First-principles data

A Mg–vacancy defect pair (Mg_Ga–V_O) in β-gallium oxide (charge state +1, O site with 4 Ga neighbours at 1.87–2.08 Å and Ga site with 6 O neighbours at 1.94–2.08 Å) was studied in DFT (r2SCAN) (remark: such values missed their lab check, which had only other elements), where its Ga 2p binding-energy shift from the defect-free crystal in the initial-state approximation (average of 2 atoms 2.7 Å from the defect center) equals 0.68 eV, its Ga 2p binding-energy shift from the defect-free crystal in the initial-state approximation (average of 2 atoms 3.2 Å from the defect center) equals 0.13 eV and its Ga 2p initial-state CLS (binding-energy scale, perfect-crystal reference) of one atom at a distance of 3.5 Å from the defect centre equals 0.62 eV.

Within scalar-relativistic ωB97M-V, the P + Sc system (two neutral atoms in free space) (lowest-energy electronic solution found, vs. two non-interacting atoms) (remark: not checked against measurements) is found to have an interaction energy at a separation of 1.6 Å of 3.897 eV, an interaction energy at a separation of 1.8 Å of -0.413 eV and an interaction energy at a separation of 2 Å of -2.104 eV.

atomic Cl adsorbed on GaAs(110), with one OH on each top Ga and one H on each top As (coverage 0.74 per nm²) was studied in r2SCAN+rVV10 (remark: a bond of the surface opens), where its surface deformation energy equals 2.36 eV, its interaction energy of the deformed adsorbate and surface equals -4.89 eV, its E_ads,nl (nonlocal dispersion part of the adsorption energy) equals -0.06 eV, its adsorption-induced change in zero-point energy equals 0.03 eV and its maximum adsorbate vibrational wavenumber (harmonic approximation) equals 368 1/cm.

the gas-phase dissociation AlEt2⁺ → AlEt⁺ + C2H5 was studied in ωB97M-V//ωB97X-D3(BJ) (remark: not checked against measurements), where its dissociation energy D_0 equals 3.07 eV.

Within DFT (r2SCAN), the Σ33 (441)[1-10] symmetric tilt grain boundary in bcc Mo is found to have a nearest-neighbour Mo–Mo spacing (minimum) of 2.43 angstrom.

Within DFT (PBEsol), the band of the antisymmetric N-H stretch of hydrogen-bonded NH2 bonded to Hf and Si (one mode per cell) at the reacting site after the step N-H* + Hf(OMe)4 → N-Hf(OMe)3* + MeOH on β-phase Si3N4 (0001) surface with areal densities of 6.0 NH2/nm² and 6.0 NH/nm² (supercell cross-section 1.5 nm²) (remark: such values missed their lab check in r2SCAN+rVV10; the product may have lower forms) is found to have a harmonic vibrational frequency of 3368 1/cm.

An O atom (bonded to 2 In and 1 Zn; 3.71 Å from the defect) at an O vacancy (charge +2; the missing O was bonded to 3 In; nearest metals In at 2.1 Å, In at 2.6 Å, In at 3.4 Å, In at 3.5 Å and In at 3.5 Å) in amorphous In-Zn oxide (In:Zn = 2:1) was studied in HSE06 on r2SCAN geometries (remark: such values missed their lab check; a learned potential made the glass), where its ¹⁷O C_Q equals 5.13 MHz.

a shorted FeCAP made of (001)-oriented Pca21 Hf0.5Zr0.5O2 and (111)-oriented, titanium-terminated TiN electrodes (8 cation planes thick, ordered alloy, rock-salt TiN strained to fit the film, abrupt single-domain model, polarization counted from cubic fluorite, with 1/2 O removed for each outermost cation at its top interface, polarized toward the top interface) was studied in r2SCAN+rVV10 (remark: not checked against measurements; the film became distorted at an interface), where its out-of-plane polarization ratio P_mid-film/P_bulk equals 93 %.